## Co₂Se₃, (0001)-oriented film, thickness of about 10 Å, with substitution of the outermost Co by Cr
DFT-PBEsol results
magnetic moment: 0.3 Bohr magnetons per atom

## Ba₂TiNbO₆ [P4/mmm], neutral interstitial Nb (Nbᵢ), 30-atom supercell
optB88-vdW results
density of states within about 0.4 eV of the Fermi energy: 0.312 states/eV per atom